Formula	Space group	Theory	Remark	Energy of mixing from MgAuF3 and MgCuF3 in the Pm-3m structure [meV/atom]
Mg2CuAuF6	Fm-3m	vdW-DF-cx	doubtful: it includes the strain energy of another functional's geometry	1.518